First-principles data

Calculations on orthorhombic TiAl (space group Cmcm) with r²SCAN yield an elastic constant (C44) of 37.4 GPa, an elastic constant (C55) of 134 GPa and an elastic constant (C66) of 42.1 GPa.